formula  system  functional  remark  result
Ir(CH2CHCH2)(CO)3 + HI → IrI(CO)3 + CH3CHCH2 (gas-phase protonolysis)  -  ωB97M-V//ωB97X-D3(BJ)  this method missed its lab check on activation energies; part of the path wasn't followed, so the barrier may be higher  enthalpy of activation at 298 K (singlet pathway, from separated reactants) 31.8 kJ/mol
gas-phase silylation ScCp3 + SiH4 → Sc(SiH3)Cp2 + CpH  -  PW6B95-D3(BJ)//ωB97X-D3(BJ)  not checked against measurements; the saddle lies below the separated products  enthalpy of activation at 298 K (singlet pathway, from separated reactants) 98.9 kJ/mol
addition reaction Nb((CH3)3CN)(N(CH3)2)3(g) + SiH4(g) → Nb((CH3)3CNH)(N(CH3)2)3(SiH3)(g)  -  r2SCAN-D4//ωB97X-D3(BJ)  not checked against measurements  enthalpy of activation at 298 K (singlet pathway, from separated reactants) 104.5 kJ/mol
gas-phase reaction Hdmap → CH3N(CH3)CH2CHCH2 + H2O  Hdmap: 1-dimethylamino-2-propanol  CCSD(T)//PBE0-D3(BJ)  the same calculation in ωB97M-V missed its lab check on main-group barriers  ΔH‡ at 298 K for one step 277.5 kJ/mol